DFT results

| Compound | System | Functional | Remark | Result |
|---|---|---|---|---|
| amorphous SiO2 with 4.1 OH per nm² | reaction O-[C3H9Si]* + Hf(NEtMe)4 → O-Hf(NEtMe)3* + [C3H9Si]NEtMe (Hf(NEtMe)4 = tetrakis(ethylmethylamido)hafnium) at a full inhibitor layer of (dimethylamino)trimethylsilane (bound by SiMe3(NMe2) + H* → SiC3H9* + C2H7N; 2.8 per nm²), less one molecule per cell,, 1.45 nm² cell, gas at 10 Pa | transition-state theory on rev-vdW-DF2//r2SCAN+rVV10 | not checked against measurements; one patch of a glass that a learned potential made; the slab has a lower form; with estimated vibrations | decadic logarithm of the rate coefficient in s⁻¹ for reaction out of the adsorbed state at 250 °C -15.8 |
| CF3 adsorbed on the Mo (110) facet | - | optB88-vdW//rev-vdW-DF2 | the same calculation in rev-vdW-DF2 missed its lab check | formation energy referenced to gas-phase HF, CH4 and H2 1.71 eV |
| polar o-HfO2 with 12.5% of the cations replaced by Y and 3.12% of the O sites left vacant as compensation | (111)-oriented film at +2% biaxial strain, single Hf28Y4O62 special quasirandom structure | GGA-PBEsol | not checked against measurements | theoretical VBM–CBM gap (counting any defect levels) 3.82 eV |
| the reaction Ir(acac)3* → Ir(acac)2* + acac* on Ir(111) | acac: acetylacetonate | r2SCAN+rVV10//rev-vdW-DF2 | the same calculation in rev-vdW-DF2 missed its lab check; the barrier may be far too high, as the path may not begin at the reactant's lowest pose; DFT didn't follow the whole path | activation energy from the adsorbed reactant 1.53 eV; TS energy vs. gas-phase reactant -1.52 eV |